DFT results

| Compound | Symmetry | Theory | Unit-cell edge length a [Å] | Lattice constant b [Å] |
|---|---|---|---|---|
| orthorhombic SnPb4S3Te2 | Imm2, No. 44 | DFT (r2SCAN) | 4.347 | 6.236 |